DFT results

r2SCAN+rVV10 predicts that TlAlSBr2 (#71) has a magnetic moment of 0.00 μ_B/atom.

r2SCAN meta-GGA predicts that CrTaO2(OH)4 (#1) has a magnetic moment of 0.00 μ_B/atom.